Ca2TaO3 [Immm]
functional: AM05
density of states N(E) averaged over approximately E_F ± 0.2 eV: 0.392 states/eV per atom